DFT (r2SCAN) predicts that HfSi2 (Cmcm) (C49 structure, axes c < a < b, in shear on (010) along [100], other stresses relaxed) has a distance between the Hf-Si neighbours that the load stretches most (at 17.5% shear strain) of 3.407 Å, a distance between the Hf-Si neighbours that the load stretches most (at 21% shear strain) of 3.529 Å and a distance between the Hf-Si neighbours that the load stretches most (at 22.8% shear strain) of 3.595 Å.